First-principles data

Compound	Case	Method	Remark	Result
initially bare amorphous Al2O3, after replacing 0.9 O per nm² by S	1.11 nm² cell	r2SCAN+rVV10	one patch of a glass that a learned potential made	q_S from Bader charge analysis, averaged over added S with 2 Al in the first coordination shell -1.54 e; average S–Al bond length of added S bonded to 2 Al 2.213 angstrom
GaN(101̄0) carrying 4.1 × 10¹⁴ HF cm⁻² on a termination of one NH₂ per top Ga and one H per top N	0.99 nm² surface cell	r2SCAN+rVV10	-	q_H from Bader charge analysis, averaged over added H with 1 N in the first coordination shell 0.38 e; average H–N bond length of added H bonded to 1 N 1.017 angstrom